First-principles data

According to r²SCAN, NaAgClBr in R3m (+3% biaxial strain in the (0001) plane) has an energy relative to the unstrained cell of 5.201 meV/atom and a mean in-plane stress, positive in tension of 1.212 GPa.

According to r²SCAN, hexagonal Pb$_6$SiO$_8$ in P6$_3$mc (remark: doubtful: it includes the strain energy of another functional's geometry) has a formation energy of -1.64 eV per atom.

According to GGA-PBEsol, orthorhombic Sn$_2$Cu$_3$Co$_3$ in Pmm2 (under uniaxial strain of -0.75% in the [010] direction) has a density of states within about 0.2 eV of the Fermi level of 0.910 states/eV per atom, a spin polarisation near the Fermi level of -40.91 %, a largest spin moment on one atom of 0.947 μB, an energy relative to the unstrained cell of 0.396 meV/atom and a uniaxial stress, positive in tension of -1.183 GPa.

According to GGA-PBEsol, monoclinic Cd$_3$Mg$_3$S$_4$Se$_2$ in Cm (shear strain of +2.25% between the [010] and [001] directions) has a mean distance to the nearest neighbour of 2.642 Å, a shortest distance from Se to its first shell of neighbours of 2.700 Å and a longest distance from Se to its first shell of neighbours of 2.784 Å.